First-principles data

SiGe in Pmma (+1.2% (100) biaxial strain) was studied in GFN1-xTB (tight binding), where its strain energy equals 3.108 meV atom⁻¹ and its mean in-plane normal stress in the tension-positive convention equals 1.756 GPa.

Within GW (G₀W₀@PBE), ScGa2AlO6 in R3 (-2.25% (0001) biaxial strain) is found to have a calculated min. direct gap of 6.602 eV.

Within DFT-PBE, Zn5S4Se in R3m (-2.25% uniaxial strain along [11-20], other dimensions held) is found to have a mean nearest-neighbour distance of 2.353 angstrom, a shortest Zn–neighbor distance in the first coordination shell of 2.335 angstrom and a longest center-to-vertex distance in the Zn coordination polyhedron of 2.469 angstrom.

BeCo in Pm-3m was studied in DFT (r2SCAN), where its net magnetization equals 0.21 μB per atom.